Simulation summary

reaction CoCp(CO)2* → Co(cyclo[CCHCHCHCH])(CO)2* + H* on Co/Si-terminated CoSi2(110) by harmonic transition-state theory on optB88-vdW//rev-vdW-DF2 (remark: the same calculation in rev-vdW-DF2 missed its lab check on barriers; it probably has a faster way to split) -> log10 of the forward rate constant in s⁻¹ at 200 °C 4.0, log10 of the forward rate constant in s⁻¹ at 300 °C 5.6, log10 of the forward rate constant in s⁻¹ at 400 °C 6.8, log₁₀(k_−1/s⁻¹), reverse step, per site with θ = 1 for each reacting adsorbate, T = 300 °C 1.8, common logarithm of the reaction probability per molecule striking the surface from the gas at 300 °C 0.0